With HSE06@PBE, we obtain for a (001) film of MgZnO2 (about 9 Å thick ({100} on the underlying cubic axes)) an E_vac − E_VBM of 5.9 eV.
Calculations on a sheet of MgSn3O4 in I4mm (1 layer) with r2SCAN+D3(BJ) (remark: doubtful) yield an E_vac − E_VBM of 5.6 eV.
Calculations on a (11-20) slab of InAlPAs in R3m (film thickness 8.2 Å) with revPBE yield an E_vac − E_VBM of 5.2 eV.
Calculations on a (1 1 0) slab of aluminum antimonide (AlSb) (film thickness 10.9 Å) with PBE yield an E_vac − E_VBM of 4.7 eV. When it is measured, the ionisation energy is 5.15 eV (single crystal, (110) face, photoelectric threshold).
With PBE, we obtain for the (001) surface of KI in Fm-3m (18.0 Å film) an E_vac − E_VBM of 5.7 eV. In experiments on KI (Fm-3m), the ionisation energy is 7.3 eV (photoemission threshold).
Calculations on the (0001) surface of α-Ga2O3 in R-3c (6.7 Å film) with PBEsol yield an E_vac − E_VBM of 7.2 eV.
With HSE03, we obtain for a (0 1 0) slab of GeSiN2O in Cm (film thickness 4.5 Å) an E_vac − E_VBM of 6.9 eV.
Calculations on the (100) surface of Al2GaAs3 in I-4m2 (4.0 Å film) with PBE yield an E_vac − E_VBM of 5.5 eV.
With r²SCAN, we obtain for a (1 1 0) slab of 3C-silicon carbide (7.7-Å-thick slab passivated with hydrogen) an E_vac − E_VBM of 5.3 eV.
Calculations on a (1 1 0) slab of YScInN3 in I4mm (film thickness 4.7 Å) with r²SCAN yield an E_vac − E_VBM of 3.6 eV.
With PBEsol, we obtain for the (100) surface of MgSiO3 in C2/m (6.3 Å film) an E_vac − E_VBM of 7.7 eV.
Calculations on a (0 1 0) slab of InAlP2 in Cm (film thickness 6.0 Å) with PBE+D3(BJ) yield an E_vac − E_VBM of 5.6 eV.
With PBE, we obtain for a (0 1 0) slab of marcasite-type iron diselenide in Pnnm (film thickness 14.5 Å) (remark: doubtful) an E_vac − E_VBM of 4.9 eV.
Calculations on a film with its surfaces parallel to the (0001) planes of silicon nitride (Si3N4) (with a thickness of about 7 Å) with PW91 yield an E_vac − E_VBM of 5.8 eV.
Calculations on the (100) surface of Mg5S4Te in I-4m2 (8.3 Å film) with r2SCAN+rVV10 yield an E_vac − E_VBM of 5.3 eV.
Calculations on the (100) surface of alpha-MgH2 in P42/mnm (20.1 Å film) with LDA yield an E_vac − E_VBM of 6.1 eV.